Compound & Space group & System & Theory & Remark & Isotropic ⁸⁹Y hyperfine coupling a [MHz] & Axial ⁸⁹Y hyperfine coupling b (A∥ = a + 2b) [MHz] \\
\hline
cubic Y$_2$O$_3$ & Ia-3 & (F$_{\mathrm{O}}$ + N$_{\mathrm{O}}$) complex, charge -1, spin 1/2, about C1 symmetry, nucleus: Y with 6 O at 2.28 to 2.34 Å, 3.84 Å from the atom with the most spin & r²SCAN on HSE06 geometries & hardly checked against measurements for such a metal; this charge is never the stable one; the orbital term is left out, and may be large; the isotropic part lacks core polarization & -24.9 & -1.35 \\